DFT results

PBEsol run on GaZn2CaSi(100) slab (I-4m2), 6.0 Å thick film finished: work function = 3.96 eV
PBEsol run on L12 Ru3Nb(311) slab (Pm-3m), 4.6 Å thick film finished: work function = 4.47 eV
SG4 run on Zn3ZrSc(001) slab (Cmcm), 8.5 Å thick film finished: work function = 3.90 eV
PBEsol run on Pt3Ru, (110) surface slab, slab thickness ca. 10 Å, Miller indices {100} in the underlying cubic lattice, Au substitution at the outermost Pt positions finished: work function = 5.31 eV
r2SCAN run on AuNb5(100) slab (Cmmm), 9.2 Å thick film finished: work function = 4.48 eV
PBEsol run on Au2K2Cs(100) slab (Cmc21), 7.7 Å thick film finished: work function = 1.84 eV
r2SCAN run on NiRh4Ir4, (110) surface slab, ~11 Å thick, indexed on the ordered crystal's axes, outermost Ir replaced by Zn finished: work function = 4.85 eV
LDA run on Ga6Ir4Y(001) slab (I-42m), 4.6 Å thick film (remark: doubtful) finished: work function = 4.87 eV
PBEsol run on B1 yttrium monoselenide(001) slab, 14.2 Å thick film finished: work function = 2.77 eV
PBEsol run on Ca8Mg2Rh (C2/m), (001) surface, 13.4 Å film finished: work function = 2.93 eV
MVS run on RuCuAl3 (I4mm), (110) surface, 6.6 Å film finished: work function = 4.59 eV
BEEF-vdW run on AgCoY4(100) slab (C2/c), 12.2 Å thick film finished: work function = 2.95 eV
r2SCAN run on TaHfCN(11-20) slab (P3m1), 4.6 Å thick film finished: work function = 3.95 eV
r2SCAN run on SnZn5Ca6(001) slab (Immm), 7.7 Å thick film finished: work function = 3.16 eV
r2SCAN run on Cr4Ni (Fmmm), (010) surface, 5.8 Å film (remark: doubtful: the cells may be in different spin or electronic states, so their differences needn't come from the stated change) finished: work function = 4.58 eV
LDA run on Na2K3RbAs2(11-20) slab (P3m1), 13.3 Å thick film (remark: doubtful) finished: work function = 2.94 eV